Computed values

- rhombohedral ordered In0.2Ga0.6Al0.2P (R3m), (11-20) face, 5.9 Å film: PBEsol conduction band minimum below the vacuum level 5.02 eV
- antifluorite Li2Se (Fm-3m), (111) face, 6.9 Å film: PBEsol conduction band minimum below the vacuum level 1.47 eV